crystal & case & method & remark & result \\
\hline
gaseous CoI2⁻ & triplet, anion of: cobalt diiodide & ωB97X-D3(BJ) & - & Co-I distance (center to ligand) 2.482 Å; I-Co-I angle 180 degrees \\
gaseous CoI & - & PBE0-D3(BJ) & spin-orbit coupling is treated only roughly & Co-I distance (centre to ligand) 2.386 Å; intrinsic atomic orbital charge on the central Co 0.48 e; Bader charge on the central Co 0.45 e \\